{"compound": "Cu2HgGeS2Te2", "space_group": "C2", "system": "-2% isotropic strain within the (010) plane", "method": "PET-OMat-S (machine-learned potential)", "average volume per atom [Å³/atom]": 24.2}
{"compound": "BaSr2NbSn2O9", "space_group": "P3m1", "method": "PBEsol", "average volume per atom [Å³/atom]": 14.0}
{"compound": "La6LuScO2", "space_group": "Fm-3m", "method": "PBEsol", "average volume per atom [Å³/atom]": 25.8}
{"compound": "YNi2Zn", "space_group": "R-3m", "method": "SevenNet-l3i5 (machine-learned potential)", "average volume per atom [Å³/atom]": 16.9}
{"compound": "RbKAu2S2", "space_group": "Amm2", "method": "r2SCAN", "average volume per atom [Å³/atom]": 29.0}
{"compound": "ScSbSeTe2", "space_group": "C2/m", "method": "rVV10", "average volume per atom [Å³/atom]": 30.9}
{"compound": "Sc3GeTe2", "space_group": "P-3m1", "method": "r2SCAN+SOC", "average volume per atom [Å³/atom]": 24.1}
{"compound": "NbAuAl2", "space_group": "P4/mmm", "method": "PBEsol", "average volume per atom [Å³/atom]": 15.9}